Simulation summary

Ni substituting for Al at the Σ3 (112)[1-10] symmetric tilt grain boundary in CsCl-type NiAl, one antisite atom per 0.80 nm² by GGA-PBEsol (remark: not checked against measurements) -> E_seg,min (from a substitutional site in bulk NiAl, negative if bound) -0.43 eV